At the HSE06 level, As on Si's site next to interstitial C in diamond cubic Si in Fd-3m (net spin 1 μB at charge 0 and 0 μB at charge -1) (remark: it has rearranged away from the named sites) shows a mass-weighted displacement ΔQ between the charge states (0/-1) of 0.89 amu^½ Å and a largest displacement of an atom between the charge states (0/-1) of 0.05 Å.

According to HSE06, the Mn–vacancy complex (MnGa–VGa) in GaN (gallium mononitride) (spin state with total moment 4 μB for defect charge +1 and 5 μB for defect charge 0) (remark: the spin is unsure) has a mass-weighted displacement ΔQ between the charge states (+1/0) of 1.33 amu^½ Å and a largest displacement of an atom between the charge states (+1/0) of 0.13 Å.

At the HSE06 level, Pb at the Hf position (PbHf) in monoclinic hafnium(IV) oxide (spin state with total moment 0 μB for defect charge 0 and 1 μB for defect charge -1) (remark: one charge is never the lowest (negative U)) shows a mass-weighted displacement ΔQ between the charge states (0/-1) of 1.76 amu^½ Å and a largest displacement of an atom between the charge states (0/-1) of 0.15 Å.

According to DD-r2SCAN, the Sn–vacancy complex (SnIn–VO) in InGaZnO$_4$ (indium gallium zinc oxide) in P2/m (In and O sites in an ordered cation arrangement, the In site with 6 O neighbours (mean distance 2.19 Å), the O site with 3 In + 1 Zn (mean distance 2.12 Å), net moment of 1 μB in charge state +2 and 0 μB in charge state +1) (remark: one charge is never the lowest (negative U); the pair isn't bound at some charges) has a mass-weighted displacement ΔQ between the charge states (+2/+1) of 3.62 amu^½ Å and a largest displacement of an atom between the charge states (+2/+1) of 0.23 Å.

At the HISS level, Cl on C's site in 4H-SiC in P63mc (on the hexagonal site of C, net spin 1 μB at charge +2 and 0 μB at charge +1) (remark: the spin is unsure) shows a mass-weighted displacement ΔQ between the charge states (+2/+1) of 0.96 amu^½ Å and a largest displacement of an atom between the charge states (+2/+1) of 0.11 Å.

According to HSE06, Re at the Zr position (ReZr) in m-zirconium(IV) oxide (spin-polarized, total moment 2 μB at charge state -1 and 1 μB at charge state -2, not the lowest-energy structure but a metastable one at charge state -2) (remark: one charge is never the lowest (negative U)) has a mass-weighted displacement ΔQ between the charge states (-1/-2) of 5.27 amu^½ Å and a largest displacement of an atom between the charge states (-1/-2) of 0.35 Å.

At the r2SCAN level, Si on N's site next to a vacancy of N in beta-Si3N4 in P63/m (on the N site with 3 Si neighbours at a mean 1.74 Å and the N site with 3 Si neighbours at a mean 1.74 Å, net spin 0 μB at charge 0 and 1 μB at charge -1, in a metastable form at charge 0) (remark: one charge is never the lowest (negative U)) shows a mass-weighted displacement ΔQ between the charge states (0/-1) of 1.91 amu^½ Å and a largest displacement of an atom between the charge states (0/-1) of 0.16 Å.

At the HSE06 level, a Ge dangling bond backed by two O and one Ge near the GeO$_2$/Ge(001) interface (model 2) (at a depth of 1.2 Å in amorphous GeO$_2$ from interface 1) (remark: one site in one model; this method missed its lab check; includes rebonding) shows a mass-weighted displacement ΔQ between the charge states (+1/-1) of 20.0 amu^½ Å.

At the HISS level, the As–vacancy complex (AsSi–VO) in alpha-quartz silicon(IV) oxide in P3$_2$21 (spin-polarized, total moment 0 μB at charge state +1 and 1 μB at charge state 0, not the lowest-energy structure but a metastable one at charge state 0) shows a mass-weighted displacement ΔQ between the charge states (+1/0) of 9.98 amu^½ Å and a largest displacement of an atom between the charge states (+1/0) of 0.89 Å.

According to HSE06, extra H atom at an interstitial site near the amorphous Al$_2$O$_3$/amorphous InGaZn$_4$O$_7$ interface (6.9 Å deep in the amorphous InGaZn$_4$O$_7$ measured from interface #2, number of bonds: 1 to O for charge +1 e, 1 to In and 1 to Zn for charge -1 e) (remark: one site in one model; one charge is only metastable; the glass itself may hold the carrier; includes a wider rearrangement of the stack; this method missed its lab check; includes rebonding) has a mass-weighted displacement ΔQ between the charge states (+1/-1) of 12.7 amu^½ Å.

According to DD-r2SCAN, Li at the In position (LiIn) in c-diindium trioxide (6-fold O-coordinated In site, mean distance 2.19 Å, total magnetic moment 1 μB for q = -1 and 0 μB for q = -2) (remark: one charge is never the lowest (negative U)) has a mass-weighted displacement ΔQ between the charge states (-1/-2) of 3.19 amu^½ Å and a largest displacement of an atom between the charge states (-1/-2) of 0.19 Å.

At the HSE06 level, an O vacancy near the interface of HfO2/SiO2 on Si(001) (1.1 Å into the amorphous HfO2 from interface 2, the first interface of SiO2 with HfO2, at a site bonded to 3 Hf) (remark: one site in one model; a metastable level; this method missed its lab check) shows a mass-weighted displacement ΔQ between the charge states (+1/0) of 5.2 amu^½ Å.

According to HSE06, interstitial H near the interface of amorphous Al2O3 on β-Ga2O3(-201) (d = 1.1 Å from interface 2 into a-Al$_2$O$_3$, bonding: 1 O (q = +1), 1 Ga (q = -1)) (remark: one site in one model; this method missed its lab check; includes rebonding) has a mass-weighted displacement ΔQ between the charge states (+1/-1) of 6.0 amu^½ Å.

At the HSE06 level, missing O atom near the interface of amorphous HfO$_2$ with amorphous In$_3$GaZn$_2$O$_8$ (mixed Ga/In/Zn coordination (1/1/1), 6.6 Å inside a-In$_3$GaZn$_2$O$_8$ from interface 2) (remark: one site in one model; the glass itself may hold the carrier; the defect moves or rebonds away from this site; a nearby site is lower; a lower state of another sort isn't counted; not converged with the cell's size; a lower structure may be missing; this method missed its lab check; includes rebonding) shows a mass-weighted displacement ΔQ between the charge states (+2/0) of 21.1 amu^½ Å.

According to HSE06, interstitial H in C in Fd-3m (net spin 0 μB at charge +1 and 1 μB at charge 0) has a mass-weighted displacement ΔQ between the charge states (+1/0) of 1.04 amu^½ Å and a largest displacement of an atom between the charge states (+1/0) of 0.56 Å.

According to HSE06, Ga on Hf's site near the interface of amorphous HfO2 on amorphous InGaZn4O7 (3.8 Å into the amorphous HfO2 from interface 1, at a site bonded to 7 O) (remark: one site in one model; includes a wider rearrangement of the stack; its depth differs with its charge; this method missed its lab check; includes rebonding) has a mass-weighted displacement ΔQ between the charge states (+1/-1) of 11.4 amu^½ Å.

At the HISS level, Cr at the Al position (CrAl) in α-aluminum(III) oxide in R$\bar{3}$c (spin state with total moment 3 μB for defect charge 0 and 4 μB for defect charge -1) shows a mass-weighted displacement ΔQ between the charge states (0/-1) of 1.70 amu^½ Å and a largest displacement of an atom between the charge states (0/-1) of 0.19 Å.

At the HSE06 level, near-interface N vacancy in Al$_2$O$_3$/GaN(0001) (1.5 Å into GaN from interface 1, Ga-polarity (0001) face of GaN touching Al$_2$O$_3$, 4 bonds to Ga) (remark: one site in one model; one charge is only metastable; the defect moves or rebonds away from this site; includes a wider rearrangement of the stack; this method missed its lab check; includes rebonding) shows a mass-weighted displacement ΔQ between the charge states (+1/-1) of 18.0 amu^½ Å.

According to HSE06, V_O near the interface of orthorhombic Hf$_{0.5}$Zr$_{0.5}$O$_2$ with its (100) face on amorphous SiO$_2$ (o-Hf$_{0.5}$Zr$_{0.5}$O$_2$, 4.5 Å from interface 2, 1×Hf + 2×Zr coordination) (remark: one site in one model; this method missed its lab check) has a mass-weighted displacement ΔQ between the charge states (0/-2) of 5.5 amu^½ Å.

According to HSE06, interstitial oxygen near the interface of SiO$_2$ on Si$_3$N$_4$ (site in a-SiO$_2$ at 5.5 Å from interface no. 1, coordinated by 2 Si in the 0 state and by 2 Si in the -2 state) (remark: one site in one model; the defect moves or rebonds away from this site; not converged with the cell's size; its depth differs with its charge; this method missed its lab check; includes rebonding) has a mass-weighted displacement ΔQ between the charge states (0/-2) of 21.5 amu^½ Å.

According to HSE06, extra H atom at an interstitial site near the amorphous Al$_2$O$_3$/amorphous In$_3$GaZn$_2$O$_8$ interface (d = 0.2 Å from interface 2 into a-Al$_2$O$_3$, bonding: 1 O (q = +1), 1 Ga (q = -1)) (remark: one site in one model; one charge is only metastable; this method missed its lab check; includes rebonding) has a mass-weighted displacement ΔQ between the charge states (+1/-1) of 10.4 amu^½ Å.

According to HSE06, interstitial H in wurtzite AlN in P63mc (net spin 0 μB at charge +1 and 1 μB at charge 0, in a metastable form at charge +1) (remark: one charge is never the lowest (negative U)) has a mass-weighted displacement ΔQ between the charge states (+1/0) of 1.93 amu^½ Å and a largest displacement of an atom between the charge states (+1/0) of 1.00 Å.

According to HSE06, an O vacancy near the interface of monoclinic HfO2(001) on amorphous SiO2 (3.4 Å into the monoclinic HfO2 from interface 1, at a site bonded to 3 Hf) (remark: one site in one model; the defect moves or rebonds away from this site; this method missed its lab check; includes rebonding) has a mass-weighted displacement ΔQ between the charge states (+2/0) of 12.4 amu^½ Å.

According to r2SCAN, C on O's site in beta-Ga2O3 in C2/m (on the O site with 3 Ga neighbours at a mean 1.87 Å, net spin 0 μB at charge +2 and 1 μB at charge +1, in a metastable form at charge +2) (remark: one charge is never the lowest (negative U)) has a mass-weighted displacement ΔQ between the charge states (+2/+1) of 3.25 amu^½ Å and a largest displacement of an atom between the charge states (+2/+1) of 0.24 Å.